Calculated properties

compound  system  functional  remark  stable charge state at the Ge VBM [e]  most stable charge state for a Fermi level at the Ge conduction-band edge [e]
missing Ge atom close to the SiO2/Ge(001) heterointerface  4.9 Å into the Ge from interface 1, at a site bonded to 4 Ge  TASK  one site in one model; shallow levels aren't counted  -1  -3